Relaxed structures from a DFT study of interstitial Ge at the perfect screw dislocation in Ge (Fd-3m)

They can include metastable forms and reference structures, such as a clean host or a free molecule. Learned potentials proposed many of the starting structures, and made any amorphous part.

The defect in the dipole's cell (Ge577, charge -2), relaxed in r2SCAN:
577
Lattice="21.2816 -19.7002 2.0054 20.7081 19.7002 -2.014 0 0 16.0607" pbc="T T T"
Ge 30.169 10.241 -1.021
Ge 27.837 9.459 -0.791
Ge 13.866 6.904 -0.656
Ge 13.87 9.364 -0.723
Ge 25.524 6.176 -0.571
Ge 16.188 10.207 -0.581
Ge 23.175 10.286 -0.575
Ge 25.487 13.594 -0.62
Ge 18.553 6.136 -0.486
Ge 20.867 6.982 -0.48
Ge 20.857 9.442 -0.526
Ge 16.185 12.668 -0.549
Ge 23.167 12.748 -0.522
Ge 18.501 13.51 -0.475
Ge 18.584 3.678 -0.338
Ge 18.476 15.969 -0.34
Ge 20.782 16.826 -0.319
Ge 20.716 19.282 -0.066
Ge 16.445 0.375 -0.028
Ge 23.268 0.434 -0.038
Ge 40.809 0.407 -0.01
Ge 14.188 -0.478 0.053
Ge 27.919 -0.384 0.111
Ge 5.839 0.473 0.083
Ge 25.753 -3.661 0.428
Ge 14.114 -2.942 0.376
Ge 5.713 2.922 0.373
Ge 36.055 3.618 0.389
Ge 33.732 2.765 0.504
Ge 28.07 -2.815 0.606
Ge 8.046 3.67 0.632
Ge 11.823 -6.302 0.74
Ge 11.836 -3.881 0.665
Ge 8.045 6.149 0.739
Ge 30.103 0.453 0.813
Ge 30.471 -6.981 0.903
Ge 31.32 6.941 0.851
Ge 31.345 9.406 0.934
Ge 30.464 -9.443 0.971
Ge 10.362 9.412 1.026
Ge 9.47 -6.997 1.073
Ge 29.008 3.722 1.093
Ge 10.36 6.947 1.102
Ge 28.982 6.177 1.176
Ge 32.804 -6.224 1.262
Ge 12.706 10.166 1.256
Ge 26.672 10.295 1.259
Ge 26.671 12.76 1.332
Ge 32.804 -3.766 1.357
Ge 7.067 -2.775 1.432
Ge 12.753 2.796 1.411
Ge 15.052 6.101 1.4
Ge 24.355 7.006 1.443
Ge 17.363 9.399 1.441
Ge 24.348 9.468 1.412
Ge 22.037 6.168 1.536
Ge 17.371 6.94 1.495
Ge 19.68 10.243 1.481
Ge 19.671 12.701 1.524
Ge 15.019 13.475 1.455
Ge 21.983 13.549 1.509
Ge 4.751 -3.639 1.552
Ge 35.115 -2.943 1.6
Ge 26.713 2.907 1.598
Ge 15.072 3.64 1.555
Ge 10.757 -0.57 1.676
Ge 19.753 2.857 1.708
Ge 22.057 3.708 1.679
Ge 21.954 16.006 1.654
Ge 35.048 -0.487 1.91
Ge 17.525 -0.457 2.046
Ge 24.369 -0.401 2.031
Ge 2.291 0.442 1.98
Ge 12.973 0.367 1.97
Ge 19.819 0.402 1.996
Ge 26.627 0.445 1.98
Ge 37.347 0.371 1.997
Ge 6.979 -0.341 2.111
Ge 20.038 -16.838 2.263
Ge 22.343 -15.982 2.291
Ge 22.234 -3.701 2.32
Ge 17.591 -2.915 2.285
Ge 37.258 2.823 2.338
Ge 22.319 -13.524 2.431
Ge 19.951 -7.004 2.445
Ge 15.284 -3.762 2.386
Ge 24.54 -2.849 2.368
Ge 4.543 3.743 2.387
Ge 17.645 -12.77 2.469
Ge 24.634 -12.682 2.512
Ge 17.642 -10.309 2.524
Ge 19.96 -9.464 2.485
Ge 15.294 -6.22 2.522
Ge 22.265 -6.158 2.46
Ge 15.323 -13.614 2.555
Ge 24.633 -10.221 2.55
Ge 26.957 -6.916 2.637
Ge 10.626 -2.897 2.611
Ge 32.513 3.637 2.637
Ge 12.972 -9.513 2.723
Ge 26.951 -9.375 2.696
Ge 12.982 -7.06 2.735
Ge 29.308 -3.638 2.724
Ge 29.296 -6.115 2.838
Ge 9.201 3.005 2.765
Ge 32.525 6.106 2.782
Ge 9.106 0.595 3.048
Ge 30.168 10.258 2.997
Ge 8.298 -6.133 3.152
Ge 30.135 3.055 3.169
Ge 11.551 6.108 3.18
Ge 27.834 7.02 3.224
Ge 27.833 9.477 3.239
Ge 33.997 -7.091 3.26
Ge 8.316 -3.658 3.277
Ge 31.632 -2.889 3.34
Ge 30.012 0.633 3.268
Ge 11.553 3.638 3.323
Ge 13.877 9.371 3.308
Ge 25.516 6.195 3.449
Ge 13.879 6.913 3.373
Ge 16.196 10.206 3.436
Ge 23.17 10.281 3.435
Ge 25.483 13.581 3.383
Ge 18.545 6.13 3.529
Ge 20.861 6.976 3.534
Ge 20.853 9.436 3.488
Ge 16.192 12.664 3.468
Ge 23.164 12.741 3.488
Ge 18.504 13.512 3.543
Ge 36.289 -3.765 3.597
Ge 3.549 -2.835 3.622
Ge 16.261 2.816 3.627
Ge 25.52 3.735 3.582
Ge 38.596 -2.915 3.696
Ge 23.216 2.896 3.714
Ge 18.573 3.669 3.678
Ge 18.483 15.971 3.679
Ge 20.786 16.827 3.7
Ge 38.563 -0.457 3.945
Ge 3.386 -0.39 3.974
Ge 20.978 -0.422 4.033
Ge 27.877 -0.334 4.014
Ge 16.305 0.37 4.002
Ge 23.25 0.441 4.004
Ge 33.985 0.379 4.007
Ge 40.855 0.403 3.991
Ge 20.725 19.281 3.978
Ge 13.988 -0.493 4.108
Ge 5.643 0.461 4.06
Ge 23.52 -16.805 4.271
Ge 18.861 -16.027 4.308
Ge 18.76 -3.735 4.312
Ge 21.063 -2.877 4.293
Ge 31.79 -0.592 4.344
Ge 21.146 -12.719 4.449
Ge 18.784 -6.193 4.445
Ge 25.741 -3.64 4.447
Ge 14.113 -2.942 4.392
Ge 5.714 2.924 4.389
Ge 36.067 3.644 4.407
Ge 18.831 -13.567 4.454
Ge 25.806 -13.5 4.523
Ge 21.139 -10.259 4.495
Ge 16.471 -9.494 4.547
Ge 23.457 -9.415 4.543
Ge 16.47 -7.034 4.518
Ge 23.45 -6.953 4.495
Ge 33.746 2.808 4.535
Ge 14.15 -12.794 4.612
Ge 25.77 -6.107 4.598
Ge 11.78 -3.693 4.642
Ge 28.058 -2.779 4.587
Ge 28.128 -12.685 4.701
Ge 14.156 -10.338 4.682
Ge 28.129 -10.227 4.719
Ge 11.777 -6.173 4.742
Ge 7.992 3.86 4.687
Ge 8.002 6.28 4.769
Ge 30.467 -6.983 4.91
Ge 31.343 6.955 4.864
Ge 31.35 9.419 4.946
Ge 30.459 -9.445 4.978
Ge 10.366 9.427 5.037
Ge 9.463 -6.975 5.098
Ge 10.357 6.967 5.107
Ge 32.826 -6.3 5.232
Ge 29 6.223 5.212
Ge 32.826 -3.877 5.297
Ge 28.989 3.778 5.26
Ge 12.702 10.194 5.28
Ge 26.656 10.317 5.276
Ge 7.075 -2.814 5.413
Ge 15.052 6.083 5.423
Ge 24.34 9.477 5.427
Ge 26.655 12.772 5.354
Ge 12.764 2.756 5.46
Ge 17.371 6.934 5.515
Ge 24.344 7.02 5.459
Ge 17.365 9.396 5.461
Ge 19.683 10.242 5.498
Ge 19.676 12.703 5.54
Ge 15.023 13.48 5.466
Ge 21.992 13.552 5.525
Ge 4.756 -3.659 5.555
Ge 35.109 -2.938 5.599
Ge 26.685 2.937 5.603
Ge 15.081 3.618 5.582
Ge 22.032 6.172 5.552
Ge 9.073 0.551 5.691
Ge 19.749 2.859 5.725
Ge 22.053 3.713 5.702
Ge 21.963 16.013 5.67
Ge 35.184 -0.472 5.931
Ge 17.537 -0.457 6.015
Ge 6.856 -0.386 5.977
Ge 24.43 -0.377 6.036
Ge 2.308 0.441 6.048
Ge 19.819 0.405 5.996
Ge 37.448 0.373 6.001
Ge 26.713 0.485 5.985
Ge 12.853 0.322 6.137
Ge 20.048 -16.843 6.276
Ge 22.352 -15.991 6.303
Ge 22.243 -3.685 6.339
Ge 17.588 -2.911 6.295
Ge 37.276 2.819 6.343
Ge 22.326 -13.531 6.444
Ge 15.284 -3.762 6.407
Ge 24.55 -2.826 6.394
Ge 4.544 3.744 6.399
Ge 17.654 -12.756 6.486
Ge 24.641 -12.687 6.528
Ge 17.648 -10.296 6.541
Ge 19.965 -9.452 6.503
Ge 19.958 -6.993 6.464
Ge 15.299 -6.219 6.53
Ge 22.272 -6.145 6.478
Ge 15.335 -13.595 6.58
Ge 24.632 -10.229 6.565
Ge 26.949 -6.948 6.645
Ge 9.202 2.875 6.633
Ge 12.973 -9.496 6.709
Ge 26.958 -9.413 6.704
Ge 12.977 -7.037 6.699
Ge 29.26 -3.661 6.715
Ge 32.508 3.64 6.663
Ge 29.274 -6.132 6.844
Ge 10.628 -3.021 6.776
Ge 32.522 6.114 6.806
Ge 31.757 -0.644 6.899
Ge 30.169 10.256 7.014
Ge 10.724 -0.613 7.066
Ge 8.277 -6.127 7.177
Ge 31.621 -3.045 7.23
Ge 30.158 2.959 7.232
Ge 11.529 6.108 7.186
Ge 27.818 7.063 7.238
Ge 27.827 9.505 7.246
Ge 33.989 -7.055 7.291
Ge 8.276 -3.658 7.324
Ge 11.512 3.634 7.305
Ge 13.871 9.364 7.316
Ge 13.867 6.904 7.38
Ge 25.487 13.597 7.411
Ge 18.555 6.137 7.548
Ge 25.51 6.215 7.46
Ge 20.858 9.443 7.507
Ge 16.189 10.207 7.451
Ge 23.175 10.29 7.456
Ge 16.186 12.669 7.484
Ge 23.167 12.751 7.51
Ge 36.289 -3.763 7.594
Ge 3.568 -2.836 7.63
Ge 25.534 3.764 7.612
Ge 20.869 6.984 7.554
Ge 18.502 13.51 7.557
Ge 38.594 -2.912 7.709
Ge 16.283 2.822 7.656
Ge 23.232 2.9 7.727
Ge 18.586 3.68 7.701
Ge 18.476 15.969 7.692
Ge 20.782 16.826 7.713
Ge 33.852 0.311 7.895
Ge 38.573 -0.456 7.976
Ge 3.524 -0.389 8.005
Ge 20.983 -0.412 8.047
Ge 16.449 0.376 8.011
Ge 23.282 0.444 8.022
Ge 40.843 0.408 8.013
Ge 30.004 0.616 7.974
Ge 20.715 19.282 7.974
Ge 14.191 -0.476 8.088
Ge 27.781 -0.344 8.082
Ge 5.841 0.475 8.116
Ge 23.52 -16.801 8.296
Ge 18.871 -16.021 8.317
Ge 18.763 -3.722 8.326
Ge 21.069 -2.868 8.312
Ge 14.116 -2.939 8.409
Ge 5.714 2.924 8.405
Ge 36.062 3.618 8.406
Ge 18.838 -13.563 8.465
Ge 25.811 -13.498 8.547
Ge 21.152 -12.717 8.459
Ge 21.144 -10.258 8.508
Ge 16.468 -7.029 8.536
Ge 23.453 -6.952 8.51
Ge 18.783 -6.182 8.461
Ge 25.749 -3.645 8.464
Ge 33.742 2.753 8.523
Ge 14.145 -12.774 8.628
Ge 16.471 -9.488 8.565
Ge 23.46 -9.412 8.556
Ge 25.772 -6.11 8.607
Ge 28.061 -2.782 8.611
Ge 14.144 -10.306 8.695
Ge 11.837 -3.875 8.697
Ge 8.047 3.673 8.662
Ge 28.123 -12.662 8.768
Ge 28.127 -10.209 8.765
Ge 11.826 -6.294 8.772
Ge 8.046 6.153 8.769
Ge 30.465 -6.972 8.919
Ge 31.353 6.972 8.89
Ge 30.464 -9.438 8.993
Ge 31.358 9.431 8.966
Ge 9.471 -6.984 9.105
Ge 10.361 6.954 9.13
Ge 10.359 9.422 9.053
Ge 32.797 -6.208 9.246
Ge 28.997 6.285 9.21
Ge 32.799 -3.75 9.325
Ge 28.992 3.868 9.259
Ge 12.696 10.197 9.279
Ge 26.668 10.311 9.304
Ge 12.753 2.798 9.443
Ge 15.052 6.104 9.435
Ge 24.346 9.48 9.448
Ge 26.67 12.773 9.369
Ge 7.066 -2.773 9.463
Ge 17.371 6.943 9.528
Ge 24.353 7.022 9.485
Ge 17.362 9.403 9.475
Ge 19.68 10.245 9.514
Ge 15.012 13.486 9.481
Ge 21.982 13.549 9.543
Ge 4.75 -3.637 9.585
Ge 35.118 -2.943 9.601
Ge 26.718 2.925 9.603
Ge 15.071 3.643 9.589
Ge 22.04 6.172 9.571
Ge 19.669 12.704 9.558
Ge 10.755 -0.568 9.707
Ge 19.765 2.859 9.744
Ge 22.072 3.712 9.721
Ge 21.95 16.007 9.688
Ge 35.072 -0.491 9.879
Ge 2.29 0.441 10.016
Ge 12.971 0.369 10.001
Ge 19.837 0.405 10.04
Ge 37.367 0.37 9.98
Ge 17.54 -0.453 10.083
Ge 6.978 -0.339 10.144
Ge 24.475 -0.35 10.067
Ge 26.777 0.498 10.156
Ge 20.048 -16.837 10.291
Ge 22.35 -15.979 10.32
Ge 17.598 -2.91 10.319
Ge 15.291 -3.755 10.418
Ge 22.259 -3.679 10.353
Ge 24.563 -2.806 10.408
Ge 30.208 0.59 10.427
Ge 37.266 2.82 10.355
Ge 4.543 3.745 10.418
Ge 22.322 -13.52 10.461
Ge 17.652 -12.766 10.498
Ge 24.636 -12.679 10.542
Ge 19.966 -9.455 10.515
Ge 19.963 -6.993 10.475
Ge 22.278 -6.141 10.493
Ge 15.33 -13.611 10.583
Ge 17.648 -10.303 10.554
Ge 24.636 -10.217 10.581
Ge 15.302 -6.212 10.554
Ge 10.626 -2.893 10.644
Ge 32.543 3.633 10.641
Ge 26.952 -9.369 10.724
Ge 26.957 -6.91 10.664
Ge 29.294 -3.633 10.742
Ge 12.984 -9.496 10.756
Ge 12.989 -7.046 10.766
Ge 9.2 3.008 10.797
Ge 32.54 6.103 10.821
Ge 29.293 -6.109 10.856
Ge 30.176 10.26 11.036
Ge 9.105 0.598 11.081
Ge 30.211 2.932 11.132
Ge 8.3 -6.128 11.187
Ge 11.549 6.115 11.209
Ge 33.978 -7.048 11.28
Ge 8.316 -3.654 11.309
Ge 31.634 -2.913 11.297
Ge 27.839 7.031 11.281
Ge 13.866 9.393 11.333
Ge 27.84 9.486 11.278
Ge 11.551 3.644 11.352
Ge 13.874 6.929 11.399
Ge 25.482 13.583 11.42
Ge 25.522 6.203 11.483
Ge 20.853 9.437 11.52
Ge 16.189 10.216 11.466
Ge 23.171 10.281 11.473
Ge 16.18 12.676 11.499
Ge 23.163 12.741 11.523
Ge 36.274 -3.754 11.618
Ge 25.563 3.747 11.619
Ge 18.546 6.131 11.56
Ge 20.862 6.977 11.567
Ge 18.496 13.518 11.573
Ge 38.583 -2.91 11.722
Ge 3.546 -2.834 11.655
Ge 16.265 2.817 11.656
Ge 23.254 2.896 11.747
Ge 18.576 3.671 11.708
Ge 18.468 15.978 11.709
Ge 20.775 16.828 11.732
Ge 31.844 -0.513 11.756
Ge 38.526 -0.452 11.974
Ge 3.382 -0.39 12.011
Ge 16.307 0.37 12.032
Ge 23.314 0.439 12.044
Ge 34.04 0.392 11.972
Ge 40.829 0.402 12.024
Ge 20.7 19.283 12.013
Ge 13.989 -0.491 12.138
Ge 21.026 -0.415 12.069
Ge 5.639 0.462 12.094
Ge 28.375 -0.31 12.187
Ge 23.52 -16.805 12.303
Ge 18.866 -16.025 12.331
Ge 18.773 -3.729 12.342
Ge 21.079 -2.872 12.326
Ge 14.114 -2.94 12.423
Ge 5.712 2.925 12.42
Ge 36.078 3.645 12.425
Ge 18.834 -13.564 12.483
Ge 21.149 -12.715 12.478
Ge 21.144 -10.253 12.525
Ge 16.478 -7.029 12.548
Ge 23.466 -6.941 12.526
Ge 18.793 -6.187 12.475
Ge 25.789 -3.607 12.473
Ge 33.766 2.802 12.546
Ge 25.807 -13.497 12.554
Ge 14.159 -12.79 12.639
Ge 16.478 -9.489 12.578
Ge 23.463 -9.406 12.572
Ge 25.786 -6.082 12.629
Ge 28.128 -12.68 12.731
Ge 14.164 -10.335 12.712
Ge 28.13 -10.221 12.749
Ge 11.781 -3.69 12.673
Ge 28.13 -2.765 12.657
Ge 7.991 3.863 12.718
Ge 11.781 -6.169 12.774
Ge 8.001 6.283 12.799
Ge 30.463 -6.971 12.936
Ge 31.344 6.934 12.899
Ge 30.46 -9.434 13.005
Ge 31.355 9.401 12.977
Ge 9.467 -6.973 13.132
Ge 10.356 6.973 13.137
Ge 10.363 9.436 13.067
Ge 29.021 6.136 13.224
Ge 32.81 -6.245 13.258
Ge 32.806 -3.807 13.323
Ge 29.077 3.657 13.309
Ge 12.693 10.218 13.309
Ge 26.661 10.308 13.316
Ge 7.075 -2.815 13.446
Ge 15.049 6.088 13.447
Ge 26.657 12.765 13.387
Ge 12.762 2.759 13.489
Ge 17.368 6.936 13.543
Ge 24.35 7.009 13.499
Ge 17.361 9.399 13.488
Ge 24.343 9.468 13.463
Ge 19.68 10.244 13.527
Ge 15.012 13.49 13.502
Ge 4.755 -3.658 13.589
Ge 35.1 -2.932 13.63
Ge 30.527 0.288 13.647
Ge 26.732 2.903 13.63
Ge 15.079 3.62 13.606
Ge 22.035 6.169 13.583
Ge 19.672 12.705 13.568
Ge 21.989 13.553 13.556
Ge 9.072 0.552 13.721
Ge 22.064 3.71 13.724
Ge 21.96 16.013 13.698
Ge 19.757 2.858 13.75
Ge 17.543 -0.458 14.04
Ge 35.108 -0.477 13.969
Ge 6.856 -0.387 14.008
Ge 19.827 0.402 14.014
Ge 26.852 0.442 13.994
Ge 37.388 0.368 14.037
Ge 24.516 -0.37 14.085
Ge 2.291 0.44 14.081
Ge 12.85 0.324 14.165
Ge 20.039 -16.843 14.306
Ge 22.346 -15.993 14.333
Ge 17.59 -2.913 14.322
Ge 15.286 -3.763 14.435
Ge 22.261 -3.684 14.368
Ge 24.57 -2.822 14.42
Ge 37.261 2.817 14.377
Ge 4.538 3.742 14.43
Ge 22.323 -13.533 14.474
Ge 17.654 -12.755 14.517
Ge 19.967 -9.451 14.533
Ge 19.963 -6.993 14.494
Ge 22.279 -6.144 14.509
Ge 15.337 -13.597 14.61
Ge 24.638 -12.689 14.558
Ge 17.65 -10.296 14.571
Ge 24.631 -10.231 14.595
Ge 15.3 -6.221 14.56
Ge 12.974 -9.504 14.739
Ge 26.955 -9.415 14.734
Ge 12.979 -7.043 14.729
Ge 26.95 -6.951 14.677
Ge 9.201 2.876 14.663
Ge 32.514 3.572 14.657
Ge 29.272 -3.687 14.767
Ge 10.627 -3.023 14.806
Ge 32.504 6.062 14.844
Ge 29.277 -6.149 14.888
Ge 10.722 -0.613 15.096
Ge 30.297 2.501 15.136
Ge 8.278 -6.13 15.209
Ge 11.527 6.11 15.214
Ge 33.972 -7.023 15.324
Ge 31.624 -3.096 15.324
Ge 11.51 3.636 15.335
Ge 27.841 7.005 15.258
Ge 8.277 -3.661 15.356
Ge 31.692 -0.717 15.546
Ge 36.273 -3.752 15.635
Ge 25.542 3.713 15.635
Ge 38.581 -2.907 15.745
Ge 3.565 -2.836 15.66
Ge 16.28 2.821 15.679
Ge 23.227 2.891 15.753
Ge 38.525 -0.453 16.018
Ge 3.521 -0.388 16.032
Ge 33.867 0.318 15.997
Ge 20.972 -0.422 16.066
Ge 23.513 -16.803 16.327
Ge 21.065 -2.877 16.334
Ge 18.86 -16.026 16.35
Ge 18.759 -3.729 16.354
Ge 18.832 -13.568 16.497
Ge 21.147 -12.722 16.49
Ge 21.14 -10.264 16.539
Ge 23.451 -6.961 16.541
Ge 18.778 -6.189 16.489
Ge 25.808 -13.5 16.578
Ge 16.464 -9.498 16.595
Ge 23.456 -9.42 16.586
Ge 16.463 -7.037 16.565
Ge 25.769 -6.122 16.641
Ge 14.126 -12.797 16.658
Ge 14.137 -10.325 16.725
Ge 28.121 -12.664 16.799
Ge 28.125 -10.211 16.797
